| compound | symmetry | case | functional | result |
|---|---|---|---|---|
| TiTaSiGe | #47 | +2% biaxial strain in the (001) plane, other dimensions held | PBE | electronic density of states near the Fermi level (within about 0.2 eV) 0.507 states/eV per atom; strain energy 11.26 meV per atom; mean biaxial stress (tension positive) 5.506 GPa |
| K3Ta2NbO9 | #123 | - | PBEsol | E_f -2.7 eV atom⁻¹ |
| NbW2Al | Fm-3m | - | AM05 | atomic volume 16 Å³ per atom |
| ordered Si0.5Ge0.5 | #119 | - | WC | calculated lowest direct band-gap energy E_dir 0.464 eV |
| cubic perovskite SrNbO3 | - | - | vdW-DF-cx | electronic density of states near the Fermi level (within about 0.2 eV) 0.245 states/eV per atom |
| Al2PSb | R3m | -1.5% biaxial strain in the (10-10) plane | LDA | softest optical mode frequency at q = 0 (negative if unstable) 64.38 cm-1 |
| NbSiC2 | #156 | P3m1 order with 12% unlike pairs | LDA | electronic density of states near the Fermi level (within about 0.4 eV) 0.252 states/eV per atom |
| La3Ir8Ag | #160 | - | PBEsol | electronic density of states near the Fermi level (within about 0.4 eV) 0.757 states/eV per atom |